First-principles data

At the r²SCAN+U level, zinc metaborate (I-4, No. 82) (without spin polarization) shows a mean atomic volume of 8.3 Å3/atom.

At the r²SCAN+rVV10 level, β-lanthanum shows an equilibrium crystal shape (ECS) elongation of 1, a particle flatness (Wulff model) of 1, an average surface energy γ_avg of the Wulff particle of 0.89 J m-2, a formation energy of a 5 nm nanoparticle of 0.256 eV atom⁻¹ and an equilibrium morphology sphericity of 0.96.

According to DFT (r2SCAN), Fe₅GaB₂ (I4/mcm, No. 140) has a density of 7.49 g cm⁻³, an energy relative to competing phases of 56 meV atom⁻¹, a cohesive energy of 4.97 eV atom⁻¹ and a Fermi-level density of states of 0.45 per eV per atom.

According to DFT (r2SCAN), KAlTaO₃F₃ (I2₁2₁2₁, No. 24) has a formation energy per atom of -3.35 eV atom⁻¹.

According to DFT (r2SCAN), LaYb₃H₉ (P3m1, No. 156) has a formation energy per atom of -0.69 eV atom⁻¹.

According to hybrid DFT (HSE06), Nb2S (P63/mmc) has a theoretical Eg of 0.00 eV.

According to DFT (r2SCAN), BaIr₂B₂ (I4/mmm, No. 139) has a shear elastic modulus of 67 GPa and a Young's modulus of elasticity of 167 GPa.

According to DFT (r2SCAN), MgNi₂O₃(103) (Immm, No. 71) has an ionization potential (IP) of 4.63 eV.